At the MACE-MPA-0 (machine-learned potential) level, ordered CaZn0.5Cd0.5As0.25P0.75 [Pm] shows a transverse speed of sound in a polycrystal of 2.393 km/s and an elastic Debye temperature of 277.1 K.